DFT results

At the r2SCAN meta-GGA level, Ge on Al's site at the threading mixed (a+c) dislocation in hexagonal AlN (#186) (b = (1/3)⟨11-23⟩, u = [0001], gliding on (1-100), lowest-energy core of those found, linear defect density 1/(10.0 Å)) (remark: not checked against measurements) shows a core-site defect level (+1/-1) above bulk Ev of 2.39 eV and a (+1/-1) transition level above the bulk valence band maximum for the defect in bulk material of 4.15 eV.
At the HSE06 on r²SCAN geometries level, a Zn atom (bonded to 4 O; 3.94 Å from the defect) at an O vacancy (charge 0; the missing O was bonded to 1 In, 1 Ga and 2 Zn; nearest metals Zn at 1.6 Å, Zn at 1.6 Å, In at 2.0 Å, Ga at 2.3 Å and Zn at 3.3 Å) in a-In–Ga–Zn–O with cation ratio In:Ga:Zn = 2:1:3 (remark: such values missed their lab check; a learned potential made the glass) shows a ⁶⁷Zn C_Q of 21.8 MHz.